Simulation summary

Within r²SCAN+rVV10, Ca5 Mn1 Se6 (space group No. 12) is found to have a mean on site force constant (Ca) of 84 N/m, a mean on site force constant (Mn) of 37 N/m and a mean on site force constant (Se) of 88 N/m.

A-site-ordered perovskite DyCu3Fe4O12 was studied in r²SCAN+U and PBEsol+U, where its electronic permittivity equals 15.3, its ionic permittivity equals 23.3, its refractive index equals 3.91, its birefringence equals 0.000, its reflectance below the gap equals 0.352 and its electronic polarisability equals 39.4 Å³ per formula unit.

Ba3 Mg1 O9 Pt2 (space group No. 194) (at T = 300 K) was studied in DFT-r2SCAN (remark: metallic, and in good metals electrons carry most of the heat; the lattice part leaves out scattering by electrons, so may be too high), where its lattice thermal conductivity equals 3.2 W/(m K), its isotopically pure lattice thermal conductivity equals 3.3 W/(m K), its lattice thermal conductivity in 100 nm grains equals 2.4 W/(m K), its lattice thermal diffusivity equals 1.3 mm²/s, its isochoric heat capacity equals 2.45 MJ/(m³ K) and its heat capacity weighted anharmonic linewidth percent of frequency equals 2.4.

Holes in Cu2SiO3 (space group Cmc21) was studied in r²SCAN + spin-orbit coupling, where its Seebeck coefficient at 600 K (doping 1e+18 per cm³) equals 774 μV/K, its Seebeck coefficient at 600 K (doping 1e+19 per cm³) equals 576 μV/K, its Seebeck coefficient at 600 K (doping 1e+20 per cm³) equals 381 μV/K and its Seebeck coefficient at 600 K (doping 1e+21 per cm³) equals 206 μV/K.